MgLiAg4La2 (space group P4/mmm, #123) by PBE → volume 24.0 Å³/atom
Mg2PBr (space group P3m1, #156) by SCAN (remark: doubtful) → hole mass (harmonic mean over directions) 0.439 m_e
VTiW2O8 (space group Pmmm, #47), +3.6% shear strain between [010] and [001] by r²SCAN (remark: doubtful) → shear stress 1.913 GPa
ordered Sn0.2Si0.8C (space group R3m, #160) by MACE-MPA-0 (machine-learned potential) → bulk modulus 190 GPa